OH adsorbed on the clean Cu(110) surface (undissociated, 0.93 molecules/nm²) was studied in r2SCAN+rVV10, where its adsorbate charge state from Bader charge analysis (net charge, electron gain negative) equals -0.59 e, its change in work function on adsorption (ΔΦ) equals 0.03 eV and its adsorbate magnetic moment, Hirshfeld spin analysis, magnitude equals 0.00 μB.
the reaction W((CH3)3CN)2(N(CH3)2)2(g) + 3 SiH2Cl2(g) → WSi2(s) + 2 CH3C(CH2)CH3(g) + 2 CH3NCH2(g) + SiCl2(g) + 4 HCl(g) + 2 NH3(g) was studied in optB88-vdW//rev-vdW-DF2 (remark: this method missed its lab check, putting depositions too far uphill), where its ΔEel for the reaction equals 6.71 eV, its thermodynamic driving force as ΔG of reaction at 200 °C, each gas at 1 bar equals 1.51 eV, its thermodynamic driving force as ΔG of reaction at 300 °C, each gas at 1 bar equals 0.49 eV and its thermodynamic driving force as ΔG of reaction at 400 °C, each gas at 1 bar equals -0.52 eV.
A missing aluminum atom in aluminum arsenide (net spin moment: 3 μB for charge 0, 2 μB for charge -1) was studied in HISS (remark: the spin is unsure; such values missed their lab check), where its emission bandwidth at 0 K for hole capture by a center of charge -1 equals 0.16 eV.
Within PBEsol on r2SCAN geometries, molybdenum substituting for niobium in niobium trialuminide (space group I4/mmm) (element-rich limits at μi = μi(pure element) or where a vacancy formation energy reaches zero, other compounds neglected) (remark: not checked against measurements) is found to have a solution energy of Mo under Nb-rich conditions, relative to bulk Mo of 0.47 eV and a solution energy of Mo under Al-rich conditions, relative to bulk Mo of -1.23 eV.
Within HSE, phosphorus substituting for cadmium in CdMg3Te4 (space group P-43m) (ordered phase of the alloy) (remark: a charge may not be stable) is found to have an emission bandwidth at 300 K for hole capture by a center of charge 0 of 0.51 eV.
In6 supported on trimethylsilylated α-cristobalite SiO2(101) with OSiMe3 and OH surface densities of 2.4 and 2.4 nm⁻², respectively (best structure from the search, no reaction with the substrate) was studied in rev-vdW-DF2 (remark: the same calculation in r2SCAN+rVV10 missed its lab check; may include a change of the surface itself), where its binding energy per atom relative to free atoms (positive = bound) equals 1.60 eV and its energy cost of dividing into two surface-bound clusters with 3 and 3 atoms equals 2.68 eV.
nitrogen substituting for oxygen near the interface of amorphous HfO2 on amorphous In3GaZn2O8 (site with 3 In and 1 Zn neighbors in amorphous In3GaZn2O8, 2.6 Å away from interface 1) was studied in HISS (remark: one site in one model; includes a wider rearrangement of the stack; not converged with the cell's size; its depth differs with its charge; the same calculation in HSE06 missed its lab check), where its (+5/+4) charge transition level above the a-In3GaZn2O8 VBM equals 2.19 eV.
An O atom (bonded to 4 In at 2.13 to 2.32 Å) (the higher in coupling of 2 such) in amorphous ternary oxide containing indium and gallium in a mole ratio of 2 to 1 (quenched structure 3, no defects) was studied in LAK on r2SCAN geometries (remark: such values missed their lab check; a learned potential made the glass), where its ¹⁷O C_Q equals 3.00 MHz.
Within RPBE at r2SCAN's lattice, a pair made of a missing oxygen atom and nitrogen substituting for oxygen in rutile stannic oxide (space group P42/mnm) (charge state +1, Cs symmetry, close to C2v) is found to have a mean separation of the defect's nitrogen atom from 2 neighbouring tin atoms of 1.979 Å.
an adlayer of cod on Al/Cu-terminated θ-CuAl2(101) (1.88 nm² cell, cod: 1,5-cyclooctadiene) was studied in r2SCAN+rVV10//rev-vdW-DF2 (remark: not checked against measurements; a forced packing, past saturation), where its average E_ads at 4.3 adsorbates/nm², negative for exothermic adsorption equals -0.01 eV.
MeCpH on Ir(100) (MeCpH: 1-methylcyclopentadiene) was studied in RPBE//rev-vdW-DF2 (remark: the same calculation in rev-vdW-DF2 missed its lab check), where its binding energy to the surface (negative if bound) equals -1.39 eV and its formation energy relative to CH4(g) and H2(g) equals 5.74 eV.
indium(III) nitride (space group P63mc) (wurtzite phase, under pure shear stress on the (0001) plane in the [1-100] direction) was studied in r²SCAN, where its separation of the indium–nitrogen neighbours most extended by the load when sheared to 17.5% strain equals 2.187 Å, its separation of the indium–nitrogen neighbours most extended by the load when sheared to 21% strain equals 2.196 Å, its separation of the indium–nitrogen neighbours most extended by the load when sheared to 24.5% strain equals 2.206 Å, its separation of the indium–nitrogen neighbours most extended by the load when sheared to 28% strain equals 2.219 Å, its separation of the indium–nitrogen neighbours most extended by the load when sheared to 31.5% strain equals 2.236 Å and its separation of the indium–nitrogen neighbours most extended by the load when sheared to 33.5% strain equals 2.251 Å.
Within r2SCAN on HSE06 geometries, a pair made of sulfur substituting for carbon and boron substituting for silicon in 4H-silicon carbide (space group P63mc) (4H polytype, charge 0, spin 1/2, on the hexagonal site of C and the hexagonal site of Si, about Cs symmetry, nucleus: C with 4 Si at 1.89 Å, 3.57 Å from the atom with the most spin, mean of 2 alike) (remark: the cell is far too small for this state; sensitive to the k-mesh) is found to have a site spin magnetisation (Voronoi-cell integration) of 0.006 electrons.
Within DD-RSH-CAM, Sb on S's site in Ge4SeS3 (space group P-1) (an ordered alloy, on the 2i site with 3 Ge neighbours at a mean 2.44 Å) (remark: this charge state isn't settled) is found to have a shortest Sb–Se bond length, q = +3 of 2.64 Å, a Sb off-site displacement, q = +3 of 0.74 Å, a shortest Sb–Se bond length, q = +2 of 2.68 Å and a Sb off-site displacement, q = +2 of 0.60 Å.
Within PBEsol ΔSCF on HSE06 geometries, a Ga atom (bonded to 3 O at 1.87 to 1.96 Å and 1 Zn at 2.45 Å; 1.5 Å from the defect's centre; 0.5 Å into the amorphous InGaZnO4 from the interface) at an O vacancy (charge 0; 0.2 Å into the amorphous InGaZnO4 from the interface) in a stack of a-Al2O3-coated a-InGaZnO4 (remark: atoms' shifts narrowly missed their lab check; one small model of the interface) is found to have a Ga 2p core-level shift relative to the same atom in the defect-free structure of -0.60 eV, an initial-state contribution to the Ga 2p core-level shift relative to the same atom without the defect of -0.01 eV and a final-state relaxation contribution to the Ga 2p BE shift vs. the same atom with no defect of -0.59 eV.
An ordered alloy with Si on 1 of 8 As sites in GaAs (space group F-43m) (neutral Ga8As7Si cell of symmetry F-43m, in shear on (111) along [11-2], other stresses relaxed) was studied in r²SCAN, where its strain perpendicular to the slip plane at a shear strain of 1.4% equals 0.0 %, its strain perpendicular to the slip plane at a shear strain of 3.5% equals 0.0 %, its strain perpendicular to the slip plane at a shear strain of 7% equals -0.1 %, its strain perpendicular to the slip plane at a shear strain of 10.5% equals -0.1 %, its strain perpendicular to the slip plane at a shear strain of 14% equals -0.1 % and its strain perpendicular to the slip plane at a shear strain of 17.5% equals -0.2 %.
Within rev-vdW-DF2//r2SCAN+rVV10, the reaction Ga(C2H5)3(g) + H* → Ga(C2H5)2* + C2H6(g) (exchange with a surface group; the molecule's C atom bonds to the surface group's H atom, and the rest of the molecule stays on the surface) at a surface N adatom on H-terminated AlN(0001)-(2×2) with N adatoms (surface supercell of 1.00 nm²) (remark: not checked against measurements; a higher saddle may lie on the way; a lower path may exist; the saddle covers only a later part of the step) is found to have an activation barrier from the start of the path of 1.32 eV and a saddle-point energy relative to the separated reactants of -0.70 eV.
the reaction SiHCl3* → SiHCl2* + Cl* on Co/Si-terminated CoSi(100) precovered with 1.9 (EtCp) per nm² (A = 1.56 nm²) was studied in rev-vdW-DF2 (remark: this method missed its lab check on clean surfaces' barriers; any barrier to entering the layer is left out; DFT didn't follow the whole path), where its transition-state energy referenced to the vapor-phase reactant equals -0.38 eV.
A surface Hf atom (bonded to 6 O, and to F of the adsorbate; 0.9 Å below the adsorbate-free surface's top heavy atom; one of 2 alike) beside reacted F2 (split into 2 × F (on Hf)) on hydroxylated m-HfO2(001) slab with 7.6 bridge-bonded OH per nm² of surface (at a coverage of 0.95/nm²) was studied in r2SCAN+rVV10 (remark: other products may be lower), where its minimum bond distance r_min(Hf–O) equals 2.00 Å, its longest Hf-O bond distance equals 2.39 Å and its d(Hf–F_ads) equals 1.96 Å.
Within PBEsol with a finer k-mesh on r2SCAN+rVV10 geometries, a shorted capacitor of polar (Pca21) Hf0.5Zr0.5O2 (001) between V-ended VN(111) electrodes (8 cation planes thick, ordered alloy, rock-salt VN strained to fit the film, abrupt single-domain model, polarization counted from cubic fluorite, polarized from bottom to top, with one O moved from the film's outermost layer into the electrode at the bottom interface, one per 79 Å², neutral cell) (remark: the same calculation in r2SCAN+rVV10 missed its lab check; an electrode reconstructed; the defect may be spread over several sites) is found to have an energy to transfer that O atom into the electrode of 1.02 eV.
H diffusion along the coincidence interface of Rh(111) with bcc Ta(110) (matched at 6:5 surface cells, rotated by 19.5°, Ta strained by -0.4% and -2.4%) was studied in r²SCAN (remark: this method missed its lab check; an idealized interface; metastable, as the host can rebuild around the defect; the defect probably lies lower away from the interface), where its segregation energy from the Rh lattice interior, most stable bulk site as reference (negative = stable segregation) equals -0.15 eV.
Within r²SCAN, a Zn atom (bonded to 5 O; 2.99 Å from the defect) at an O vacancy with one H 3.6 Å away (charge -1; as H on metal; the missing O was bonded to 3 In and 1 Ga; the metals nearest to the vacant site are Zn at 1.5 Å, Ga at 1.6 Å, In at 2.5 Å, Zn at 2.8 Å and Zn at 3.5 Å) in amorphous oxide with a metal composition of In:Ga:Zn = 3:1:2 (remark: not checked against measurements; a learned potential made the glass; it may ionize in a larger cell; metals trap two of the electrons, and in HSE06 such forms are almost never as stable as charge +1; without the cell's charged background, about 0.2 eV higher per unit of positive charge; with the core hole its sign may differ) is found to have an initial-state zinc 1s core-electron binding energy minus its mean value in the film without defects of -0.12 eV and an initial-state Zn 1s core-level shift (CLS) from the same atom's binding energy in the pristine structure of 0.02 eV.
Within HSE06 ΔSCF on r2SCAN geometries, a pair made of lanthanum substituting for aluminum and carbon substituting for aluminum in alpha-aluminium oxide (charge -1, atom: C with 2 O at 1.36 to 1.38 Å and 1 La at 2.93 Å, part of the defect) (remark: such values missed their lab check) is found to have a C 1s core-level binding energy shift relative to substitutional C on the Al site in charge state +1 of -4.95 eV.
Within HSE, amorphous indium gallium magnesium oxide (In:Ga:Mg = 1:1:1 in atomic ratio) with interstitial hydrogen (site mean) (remark: a learned potential made the glass; probably too shallow; leaves out levels buried in the valence band, so may be too shallow) is found to have a filled Kohn-Sham level of H relative to the conduction band minimum, charge -1 of -2.42 eV.
ZrCl4 adsorbed on bare Au(111) (coverage 0.86 per nm², intact) was studied in vdW-DF2 (remark: the same calculation in r2SCAN+rVV10 missed its lab check; the real surface's reconstruction is left out), where its ΔE_ads (negative means binding) equals -0.44 eV.
Within DD-PBE0 on HSE06 geometries, Ta on Hf's site next to Y on Zr's site in HfZrO4 (space group Pc) (polar orthorhombic phase, Hf and Zr in alternate (001) planes, charge +1, spin 1/2, about C1 symmetry, nucleus: Zr with 7 O at 1.98 to 2.32 Å, 3.1 Å from the atom with the most spin) (remark: a lower, rearranged state exists) is found to have a CQ(⁹¹Zr) of 30.3 MHz and a site spin magnetisation (Voronoi-cell integration) of -0.006 electrons.
The reaction Mg(C2H5)* + F* → Mg vacancy + MgF(C2H5)(g) at a top Mg atom (originally bonded to 5 F) on (110) facet of MgF2 (cell area 1.58 nm²) was studied in HSE06-D3(BJ)//r2SCAN+rVV10 (remark: not checked against measurements), where its energy required for desorption of the etch product equals 4.55 eV.
an extra strontium atom in organosilicate glass (SiCOH) with one methyl group per three Si (charge q = +2, average of all cells) was studied in r²SCAN (remark: the glass is a bond-switching model), where its Bader atomic charge of Sr at the TS of the hop equals 1.68 e, its total magnetic moment at the transition state of migration equals 0.0 μB, its Sr nearest-neighbor distance at the top of the migration barrier equals 2.42 Å and its transition-state strain energy of the glass matrix for migration equals 1.76 eV.
Within rev-vdW-DF2, the reaction Rh(C2H4)2(acac)* → Rh(C2H4)2* + acac* on Rh(111) precovered with 1.3 acac per nm² (1.57 nm² cell, acac: acetylacetonate) (remark: this method missed its lab check on clean surfaces' barriers; any barrier to entering the layer is left out) is found to have a transition-state energy referenced to the vapor-phase reactant of -1.74 eV.
amorphous indium gallium zinc oxide (In:Ga:Zn = 3:1:1 in atomic ratio) with interstitial oxygen (site where it relaxes to a peroxide ion at charge 0, O bonded to In (2.23, 2.26 Å) and its partner O to In (2.08 Å), Ga (2.14 Å), EF at the conduction band bottom, against ½O2) was studied in HSE06 (relaxed in HSE06) (remark: a learned potential made the glass; not checked against measurements, and a related check on crystals missed; one site in one model; includes a lasting rearrangement of the glass), where its E_f (q = -1) equals 0.59 eV and its E_f (q = -2) equals -0.47 eV.
an isolated Mg adatom on F-covered Si(111) (F bound 1:1 to the top-layer Si atoms) was studied in transition-state theory on r2SCAN+rVV10 (remark: this method missed its lab check on barriers; an idealized termination), where its hopping rate per path in the easiest direction at 25 °C equals 6.9e+08 s⁻¹, its hopping rate per path in the easiest direction at 100 °C equals 4e+09 s⁻¹, its hopping rate per path in the easiest direction at 250 °C equals 3e+10 s⁻¹ and its hopping rate per path in the easiest direction at 400 °C equals 9.2e+10 s⁻¹.
Within LAK with a full core hole on r2SCAN geometries, an O atom (neighbours Ga at 1.85 Å (which has 5 O), Ga at 1.86 Å (4 O), Zn at 2.05 Å (5 O)) in amorphous ternary oxide containing gallium and zinc in a mole ratio of 2 to 1 (defect-free, melt-quenched sample 3, broadened by 1 eV, energy scale aligned to the experimental peak of ZnO) (remark: not checked against measurements; a learned potential made the glass) is found to have an O K-edge σ_abs at peak 1 of 3 of 0.99 Mb, an O K-edge absorption cross section at the 2nd of 3 peaks of 0.95 Mb and an O K-edge XAS peak height (absolute cross section, 3rd of 3 peaks) of 0.36 Mb.